With RPBE on r2SCAN geometries, we obtain for silver diffusing by the vacancy mechanism in RhAl in Pm-3m (replacing rhodium, with a rhodium-site vacancy as its partner) (remark: not checked against measurements; an upper bound; activation energies built on it missed their lab check) a migration barrier in all three dimensions of 3.09 eV and a peak energy of the highest impurity–vacancy exchange step, measured from the most strongly bound impurity–vacancy pair of 2.00 eV.
With DFT-PBEsol, we obtain for diffusion of the Al self-interstitial along the coincidence interface of Al3Sc(111) with N-terminated wurtzite AlN(000-1) (4:13 coincidence cell, rotation angle 13.9°, AlN strained by 3.2% and 3.2%) (remark: the same calculation in r2SCAN missed its lab check; an idealized interface) an activation energy for migration along [10-1] of 1.64 eV, an activation energy for migration along [-12-1] of 1.64 eV, a minimum migration barrier over directions, relative to the bulk value of 1.60 eV and a migration barrier in the easiest direction minus the bulk's, plus the segregation energy of -1.55 eV.